First-principles data

* C in Fd3̄m, no. 227, nickel on a lattice site, charge -1, spin 3/2, about Td symmetry, nucleus: Ni with 4 C at 1.77 Å, part of the defect and with the most spin: HSE (remark: transition-metal guests' couplings missed their lab check; much of the isotropic part may be the PAW potential's error; the orbital term is left out, and may be large) smallest-magnitude principal value of the ⁶¹Ni hyperfine tensor 33.3 MHz, principal component of A(⁶¹Ni) with the second-largest absolute value 33.3 MHz, ⁶¹Ni principal hyperfine coupling constant (largest in magnitude) 33.3 MHz, ⁶¹Ni core-polarisation contact hyperfine term 31.7 MHz